First-principles data

[HSE06 ΔSCF on r²SCAN geometries] wurtzite GaN in P63mc, Be on Ga's site next to P on N's site, charge -1, atom: P with 1 Be at 2.08 Å and 3 Ga at 2.20 to 2.21 Å, part of the defect (remark: such values missed their lab check, which had only other elements): P 2p binding energy minus that of phosphorus substituting for gallium in charge state +2 = -7.13 eV
[r²SCAN+rVV10//rev-vdW-DF2] AlH3(N(CH3)3) adsorbed on Al-terminated RuAl(100) precovered with 5.6 Cl per nm², supercell area of 1.07 nm² (remark: the same calculation in rev-vdW-DF2 missed its lab check on clean surfaces; the search may have missed a lower arrangement of the layer): adsorption energy E_ads (negative = bound) = -3.54 eV, ΔΔE_ads vs. clean surface (positive = weaker binding) = -1.20 eV
[r²SCAN with HSE06 band edges] ferroelectric NbLiO3, Br(O) center (remark: such peaks were too low in GaN; this method missed its lab check on levels): emission peak energy for radiative electron capture in charge state +2 = 2.63 eV
[r²SCAN ΔSCF on r²SCAN+rVV10 geometries] clean Cu2O(111) surface, Hf atom (in C13H17HfO; bonded to O and 10 C, and to O of the surface) of reacted Hf(MeCp)2Me(OMe) (split into C13H17HfO (on O) and CH3 (on Cu)), coverage 0.81 × 10¹⁴ cm⁻² (remark: not checked against measurements; another termination may be more stable; the surface is metastable, as it has a lower form; includes a rearrangement of the slab; other products may be lower; less sure for a transition metal in a compound): initial-state part of the Hf 4f7/2 shift (relative to Hf bonded to O and 11 C in gaseous Hf(MeCp)2Me(OMe)) = 1.99 eV